[HSE06 on r2SCAN+rVV10 geometries] polar Pca2₁ phase of ZrO2 with 3.12 cat.% Ge and 3.12 cat.% Sn, stress-free, one Zr30GeSnO64 SQS, most favourable unconstrained ferroelectric reversal path identified in a cell of 32 f.u.: calculated band gap (at the transition state) = 5.58 eV
[LDA] polar Pca2₁ phase of Hf0.5Zr0.5O2 with 9.38 cat.% Sc and 9.38 cat.% P, 0 GPa, Hf13Zr13Sc3P3O64 quasirandom supercell, single configuration (remark: not checked against measurements): mean optical permittivity = 5.09
[r2SCAN+rVV10] Ge(100) 2×1 with both atoms of every dimer bearing one H, after 1.6 HF per nm² have adsorbed, 1.28 nm² surface cell (remark: a rebuilt layer, which a real surface needn't reach; from a provisional projection): mean ICOHP of the intact back bonds to Ge before the modification (surface Ge bonded to 1 H of the added atoms) = -5.22 eV, mean ICOHP of the intact back bonds to Ge after the modification (surface Ge bonded to 1 H of the added atoms) = -5.28 eV
[r²SCAN] one H sitting in an O vacancy of amorphous Ga-Zn oxide having Ga:Zn = 2:1, +1 charge state, H–Ga bond lengths 1.55 Å and 2.17 Å, shortest H···O distance 2.42 Å (remark: a learned potential made the glass; this method's wavenumbers just missed their lab check): highest harmonic wavenumber of H = 1926 cm-1, Bader charge of H = -0.38 e
[r2SCAN+rVV10] InF3(01-12) surface, ligand transfer F* + SnCl4 → Cl* + SnFCl3, which hands Cl to a top In atom (originally bonded to 6 F), 1.17 nm² surface cell (remark: not checked against measurements): energy of the most strongly bound state found (relative to the separated reactants) = -1.85 eV, reaction energy (from the most strongly bound state found to the separated products) = 1.85 eV
[ωB97M-V/C-PCM//B3LYP-D4] oxidative attack of HO2⁻ on the Si–Si bond of the Si(SiH3)F2–SiH3 cluster model of Si in water, 1 M etchant, +4 explicit H2O, multi-step oxidation (remark: this method missed its lab check; the change with temperature is unreliable; a deeper minimum may come first, from which it would be higher): log10 of the Eyring rate per bond in s⁻¹ (80 °C, 1 mol/L of etchant) = 7.6
[LAK on r2SCAN geometries] amorphous In-Zn-O with In:Zn = 1:3, O atom (bonded to 1 In and 3 Zn; 2.91 Å from the defect) at an O vacancy with one H 3.4 Å away (charge -1; as H on metal; the missing O was bonded to 3 In and 1 Zn; the metals nearest to the vacant site are In at 1.7 Å, Zn at 2.0 Å, Zn at 2.2 Å, Zn at 2.7 Å and Zn at 3.0 Å) (remark: such values missed their lab check; a learned potential made the glass; it may ionize in a larger cell; metals trap two of the electrons, and in HSE06 such forms are almost never as stable as charge +1; the sign means little, as η is near 1): quadrupole coupling C_Q of ¹⁷O = 2.30 MHz
[RPBE on rescaled rev-vdW-DF2 geometries] Zr in place of one Si atom 2.6 Å below the Si/Ti-terminated Ti5Si3(0001) surface (remark: the same calculation in rev-vdW-DF2 missed its lab check on pure metals): substitution energy (Zr taken from solid Zr, Si returned to solid Si) = 3.55 eV, segregation energy (from the like site 5.1 Å deep, negative if this site is favored) = -0.32 eV
[r2SCAN molecular dynamics] bare C54-TiSi2(001), recoil ejection of Si from the surface, kick 25° from the outward normal at a random open azimuth to the Si atom, which has 4 Si-Ti and 3 Si-Si bonds to the surface and is outermost, 1.57 nm² cell at 0 K, one trajectory after a recoil of 8.072 eV: rise of the Si (at 8.53 fs) = 0.57 Å, rise of the Si (at 16.09 fs) = 1.06 Å, rise of the Si (at 23.94 fs) = 1.54 Å, rise of the Si (at 32.19 fs) = 2.02 Å, rise of the Si (at 42.73 fs) = 2.55 Å, rise of the Si (at 54.36 fs) = 3.05 Å
[r2SCAN on HSE06 geometries] monoclinic zirconium oxide, Nb–vacancy complex (Nb(Zr)–Va(O)), charge -1, spin 1, on the O site with 4 Zr at a mean 2.21 Å, about C1 symmetry, nucleus: Nb with 6 O at 2.12 to 2.27 Å, part of the defect and with the most spin (remark: not checked against measurements): quadrupole coupling eQVzz/h of ⁹³Nb = -25.6 MHz
[r2SCAN on HSE06 geometries] wurtzite aluminium nitride, C–Mg complex (C(N)–Mg(Al)), charge 0, spin 1, about Cs symmetry, nucleus: N with 4 Al at 1.88 to 1.90 Å, 2.97 Å from the atom with the most spin, mean of 2 alike (remark: the ground state is unsure): net spin on the atom (in its Voronoi cell) = 0.067 electrons
[r2SCAN+rVV10] H/3C-SiC(001)-2×1, reaction SiH2(g) + H* → SiH3* (insertion in a surface bond) at a surface Si atom, 1.52 nm² surface cell (remark: a structure isn't fully relaxed): zero-point correction to the adsorption energy before reaction = 0.11 eV, zero-point correction to the reaction energy (from the separated reactants to the product) = 0.14 eV
[r2SCAN+rVV10] initially bare Nb(110), after adsorbing 13.0 F per nm², 0.92 nm² cell (remark: from a provisional projection): mean ICOHP of the intact back bonds to Nb before the modification (surface Nb bonded to 3 F of the added atoms) = -2.13 eV, mean ICOHP of the intact back bonds to Nb after the modification (surface Nb bonded to 3 F of the added atoms) = -1.80 eV
[r2SCAN+rVV10] oxygen vacancy near the Al2SiO5/GaN(0001) interface, 0.8 Å into the amorphous Al2SiO5 from interface 1, the Ga face, (0001), of GaN against Al2SiO5, total charge 0, reaction: the O vacancy + H2 → 2 H on its cations (remark: one path at one site in one model; not checked against measurements): reverse barrier = 1.16 eV
[HSE06 on r2SCAN geometries] amorphous In-Zn-O with In:Zn = 5:1, In atom (bonded to 4 O; to 5 O without the defect; 2.41 Å from the defect) at an O vacancy (charge +2; the missing O was bonded to 2 In and 2 Zn; nearest metals Zn at 2.3 Å, In at 2.4 Å, In at 2.4 Å, Zn at 2.7 Å and In at 3.8 Å) (remark: such values missed their lab check, which had only other elements; a learned potential made the glass): quadrupole coupling C_Q of ¹¹⁵In = 174 MHz
[r2SCAN on HSE06 geometries] monoclinic HfO2 [P21/c], S on O's site next to S on O's site, charge +1, spin 1/2, on the O site with 3 Hf at a mean 2.08 Å and the O site with 3 Hf at a mean 2.08 Å, about C1 symmetry, nucleus: Hf with 6 O at 2.04 to 2.26 Å and 1 S at 2.60 Å, 2.6 Å from the atom with the most spin (remark: this charge is never the stable one; the isotropic part lacks core polarization): isotropic ¹⁷⁷Hf hyperfine coupling a = -8.44 MHz, axial ¹⁷⁷Hf hyperfine coupling b (A∥ = a + 2b) = -0.38 MHz
[LDA on PBEsol geometries] iridium (Ir) [Fm-3m], Sn randomly substituted for Ir, 12.0 defects per 100 lattice sites: density of states at the Fermi level = 0.89 states/(eV atom)
[r2SCAN ΔSCF on r2SCAN+rVV10 geometries] SiO2(101) (α-cristobalite, single SiOH: 4.9 nm⁻²), C atom (in C4H12NO3Si; bonded to H, N, O and C) of the adsorbed product of the step O-SiH2(NEt2)* + O3 → O-SiH2(NEtCHMe-OOOH)* (earlier: SiH2(NEt2)2 binds at O-H and loses NEt2 as HNEt2), coverage = 0.61/nm2 (remark: not checked against measurements; the product may have lower forms): core-level C 1s binding-energy shift (relative to C bonded to 2 H, N and C in gaseous SiH2(NEt2)2) = 1.90 eV, initial-state part of the C 1s shift (relative to C bonded to 2 H, N and C in gaseous SiH2(NEt2)2) = 2.58 eV, final-state (screening) part of the C 1s shift (relative to C bonded to 2 H, N and C in gaseous SiH2(NEt2)2) = -0.68 eV
[HSE06 on r2SCAN geometries] amorphous In-Ga-Zn oxide (In:Ga:Zn = 1:2:1), O atom (bonded to 1 In and 2 Ga at 1.83 to 2.14 Å) (the lower in coupling of 2 such), defect-free, quenched sample 6 (remark: such values missed their lab check; a learned potential made the glass; the sign means little, as η is near 1): quadrupole coupling C_Q of ¹⁷O = -4.80 MHz
[r2SCAN-D4//ωB97X-D3(BJ)] the gas-phase ligand exchange ScBr3 + SiH2Cl2 → ScHBr2 + SiHBrCl2 (remark: not checked against measurements): transition-state enthalpy at 298 K (relative to the separated reactants, singlet path, step 1 of 2) = 38.1 kJ/mol
[r2SCAN+rVV10 with HSE06 band edges] ordered Mg0.5Zn0.5Se [P-4m2], Al interstitial (Al(i)), ordered alloy, under the most favorable growth conditions for the defect, Δμ_Al = -0.1 eV relative to the elemental phase (remark: a lower state may be missing; not checked against measurements): formation energy with Fermi level at valence band top (charge +1) = 1.25 eV, formation energy with Fermi level at valence band top (charge 0) = 3.66 eV, formation energy with Fermi level at valence band top (charge -1) = 6.41 eV, formation energy with Fermi level at valence band top (charge -2) = 9.70 eV, formation energy with Fermi level at valence band top (charge -3) = 13.28 eV
[rev-vdW-DF2] (CH3)2NNH2* → CH3N(CH2)NH2* + H* on Ru(0001) with 1.3 2,4-dimethylpentadienyl ligands per nm² preadsorbed, 1.59 nm² cell, dmpd: 2,4-dimethylpentadienyl (remark: this method missed its lab check on clean surfaces' barriers; the clean surface's cell may differ in width): energy of the transition state less that on the clean surface, both relative to the gas = 0.38 eV
[harmonic transition-state theory on RPBE//rev-vdW-DF2] reaction Rh(C2H4)2(Cp)* → Rh(C2H4)2* + (Cp)* on Rh(111) precovered with 5.1 H per nm², surface cell area 1.57 nm² (remark: the path may rise further; any barrier to entering the layer is left out; only an estimate, as no saddle converged; may be too fast, as any rise to the separated fragments isn't counted): log10 of the reaction probability per collision from the gas (300 °C, if the layer doesn't block it) = -16.5
[r²SCAN] near-interface V_O in a Hf0.5Zr0.5O2/SiO2/Si(001) heterostructure, Si(001)/a-SiO2, lower interface (#4), 1.3 Å into the SiO2, bonded to 2 Si (remark: one site in one model; shallow levels aren't counted): stable charge across the gap of Si = 0.00 e
[rev-vdW-DF2] bare tetragonal SrTiO3(001), TiO2-ended, ordered monolayer of the sulfonic acid C12H26O3S (R-SO3H → RSO3* + H*, R = dodecyl, H* on a surface anion), coverage 2.2 molecules nm⁻², 2 per surface cell: number of gauche bonds in the tails = 0 per cell, mean number of bonds to the surface = 2 per molecule, mean bond length from the molecule's O to the surface's Ti = 2.05 Å
[HSE06 on r2SCAN geometries] amorphous Ga-Zn oxide (Ga:Zn = 1:1), Zn atom (bonded to 4 O at 1.89 to 2.07 Å), defect-free, quenched sample 6 (remark: such values missed their lab check; a learned potential made the glass): quadrupole coupling C_Q of ⁶⁷Zn = -24.3 MHz
[LAK on r2SCAN geometries] amorphous In-Zn oxide (In:Zn = 2:1), Zn atom (bonded to 4 O; 3.99 Å from the defect) at an O vacancy (charge 0; the missing O was bonded to 2 In and 1 Zn; nearest metals In at 1.5 Å, In at 1.9 Å, Zn at 2.1 Å, Zn at 3.6 Å and In at 3.6 Å) (remark: such values missed their lab check; a learned potential made the glass; includes a lasting rearrangement of the glass): quadrupole coupling C_Q of ⁶⁷Zn = 33.4 MHz
[rev-vdW-DF2] hydrogen adatom on Si-terminated IrSi(011) (lattice axes b < a < c) bearing 8.9 preadsorbed Cl atoms per square nanometre, surface cell area 1.57 nm²: net Bader charge on the adsorbate = -0.02 e, work function change on adsorption = -0.02 eV, highest harmonic wavenumber of the adsorbate = 2135 cm-1
[GGA-PBEsol] Σ3 (112)[1-10] symmetric tilt grain-boundary diffusion of the substitutional Ag–vacancy pair, vacancy on Ru sites, in CsCl-type RuAl (remark: not checked against measurements; a path might leave an antisite behind): migration barrier (along [11-1]) = 3.23 eV, migration barrier in the easiest direction minus the bulk's = 0.24 eV, migration barrier in the easiest direction minus the bulk's, plus the segregation energy = -0.47 eV
[r²SCAN] C_O with added H near the a-HfO2/a-InGaZn4O7 interface, 3.7 Å from interface 1 on the amorphous InGaZn4O7 side (remark: one site in one model; includes a wider rearrangement of the stack; an unsure charge correction; the passivant doesn't stay bonded at the defect; not checked against measurements): binding energy (positive if bound) relative to a free H atom (Fermi level at the VBM of amorphous InGaZn4O7) = 4.20 eV, binding energy (positive if bound) relative to a free H atom (Fermi level at mid-gap of amorphous InGaZn4O7) = 3.54 eV, binding energy (positive if bound) relative to a free H atom (Fermi level at the CBM of amorphous InGaZn4O7) = 2.88 eV
[HSE] InAl3As4 [P-43m], Rh on In's site, an ordered alloy: zero phonon line (electron capture at charge 0) = 1.25 eV, relaxation energy (electron capture at charge 0) = 0.24 eV, mean phonon energy (electron capture at charge 0) = 27 meV, lower bound on the Huang Rhys factor (electron capture at charge 0) = 8.7, classical barrier to nonradiative capture (electron capture at charge 0) = 1.08 eV, emission peak if radiative (electron capture at charge 0) = 1.01 eV
[ωB97M-V//r2SCAN+rVV10] bare InP(110), etch step *PH2 + *PH → *P + PH3(g) (PH3 forming from PH2 and a neighbouring PH; once the site has reacted with 3 HF), 1.47 nm² cell (remark: not checked against measurements; other bonds change too; the initial surface may have a lower form; the reference surface relaxed to a lower form): reaction energy (to the separated products, at the best site found) = 1.31 eV